Simulation summary

crystal; symmetry; measured; functional; result
Nb3Hf2C2N3; Imm2; -; r²SCAN; density of states within about 0.2 eV of the Fermi level 0.397 states/eV per atom
HfNbO4; P-4m2; -; PET-OMat-S (machine-learned potential); volume 11.1 Å³/atom
rocksalt germanium(II) sulfide; No. 225; GeS (Pnma): formation enthalpy = -69 kJ/mol (298 K); PBE; formation energy -0.25 eV/atom
BCT-zinc(II) oxide; -; ZnO (P63mc): shear modulus = 45.6 GPa (polycrystal, 298 K), Young's modulus = 125 GPa (ceramic, approximate, extrapolated to zero porosity, ultrasonic velocity); rigid-ion Morse (force field); "shear modulus (Hill average) 29.06 GPa; Young's modulus (Hill average) 81.44 GPa; elastic constant C11 141.8 GPa; elastic constant C12 121.4 GPa; elastic constant C13 132.7 GPa; elastic constant C33 236.0 GPa"